First-principles data

[PBEsol on HSE06 geometries] monoclinic HfO2 in P21/c, In on Hf's site next to interstitial Li, charge -1, spin 1/2, about C1 symmetry (remark: this charge is never the stable one): net spin on all the Hf atoms = 0.62 electrons, net spin on all the In atoms = 0.00 electrons, net spin on all the Li atoms = 0.01 electrons, net spin on all the O atoms = 0.36 electrons